Computed values

Crystal & Symmetry & Method & Remark & ω_max(Γ) [cm⁻¹] \\
\hline
tetragonal ordered Ba0.5Sr0.5F2 & P4/nmm & vdW-DF-cx & without LO-TO splitting & 358 \\